1. LiAl3 (#221), stoichiometric composition: r2SCAN + transition-state theory with r2SCAN vibrations (remark: this method missed its lab check on diffusion in compounds; a lower path may exist) Arrhenius activation energy at 300 °C of the net-transport (not tracer) diffusivity of Li 1.93 eV, log10 of the net-transport (not tracer) diffusivity of Li in cm²/s at 100 °C -26.1, log10 of the net-transport (not tracer) diffusivity of Li in cm²/s at 300 °C -17.1, log10 of the net-transport (not tracer) diffusivity of Li in cm²/s at 400 °C -14.5, prefactor of the net-transport (not tracer) diffusivity of Li 0.8 cm²/s, activation volume of the net-transport (not tracer) diffusivity of Li 1.02 atomic volumes